DFT results

1. hexagonal NbCoP [P-62m], (10-10) surface, 10.4 Å thick: DFT-r2SCAN workfunction 3.80 eV
2. CaMgAu2, (10-10) film, thickness: approx. 9 Å, indexing: ordered cell, substitution: Pd for outermost Au: DFT-HSE06 workfunction 3.15 eV
3. trigonal Y2ZrZn3 [P-3m1], (10-10) surface, 8.4 Å thick: DFT-r2SCAN workfunction 3.09 eV
4. Hf4Rh3Zn [I4/mmm], (100) surface, 11.6 Å film: DFT-HSE06 (remark: doubtful: the cells may differ in a second way, such as a distortion that only some of them made, so their differences needn't come from the stated change) workfunction 4.12 eV
5. CoPt2Cu [P4/mmm], (110) surface, 3.8 Å film: HLE17 workfunction 5.62 eV
6. monoclinic Pd3Ag2Sn [P2/m], (001) surface, 6.9 Å thick: rev-vdW-DF2 workfunction 4.77 eV
7. monoclinic Sc4AsTe4 [C2/m], (010) surface, 6.0 Å thick: DFT-r2SCAN workfunction 4.09 eV
8. orthorhombic CoNi2 [Immm], (001) surface, 3.7 Å thick: DFT-PBEsol workfunction 4.63 eV
9. orthorhombic ZrPtPd2 [Cmcm], (001) surface, 4.6 Å thick: DFT-r2SCAN workfunction 4.82 eV
10. YNbSn [P4/nmm], (100) surface, 4.2 Å film: HISS workfunction 3.45 eV
11. monoclinic Rh5Cu [C2/m], (010) surface, 3.8 Å thick: DFT-PBEsol workfunction 5.20 eV
12. monoclinic V2CuGa [P21/m], (010) surface, 7.8 Å thick: DFT-r2SCAN workfunction 4.00 eV
13. tetragonal NbW2Ge2Si4 [I4mm], (110) surface, 6.9 Å thick: r2SCAN+SOC workfunction 4.27 eV
14. rhombohedral Hf2C [R-3m], (11-20) surface, 6.5 Å thick: DFT-PBEsol workfunction 3.34 eV
15. VTc [Pm-3m], (110) surface, 4.2 Å film: DFT-HSE06 workfunction 4.55 eV
16. tetragonal SrScP [P4/nmm], (100) surface, 22.9 Å thick: HSE03 workfunction 3.12 eV
17. La2AgGa2 [P4/mbm], (100) surface, 14.2 Å film: DFT-PBEsol workfunction 3.12 eV
18. Zr3IrNi2Zn3 [P-62m], (10-10) surface, 12.2 Å film: vdW-DF2 workfunction 4.15 eV
19. tetragonal Ru2Al3 [I4/mmm], (110) surface, 6.5 Å thick: r2SCAN+rVV10 workfunction 4.66 eV
20. orthorhombic LaZn2In [Pmma], (001) surface, 15.3 Å thick: DFT-HSE06 workfunction 3.53 eV
21. D019 Ti3In [P63/mmc], (10-10) surface, 10.1 Å film: DFT-r2SCAN workfunction 4.22 eV
22. orthorhombic gadolinium nickelate, (100) surface, 10.9 Å thick: DFT-r2SCAN workfunction 5.68 eV
23. tetragonal LuFe4Ge2 [P42/mnm], (100) surface, 10.5 Å thick: DFT-PBEsol workfunction 4.59 eV
24. rhombohedral Sc4PtAu2Zn [R-3m], (11-20) surface, 11.7 Å thick: r2SCAN+SOC workfunction 3.74 eV